DFT results

hexagonal KCa(CO₃)F (potassium calcium carbonate fluoride) [P-6m2] by derived from r2SCAN, and from the RPA on the lowest face (on RPBE's orbitals, with r2SCAN's relaxation) => RPA Griffith toughness 0.282 MPa √m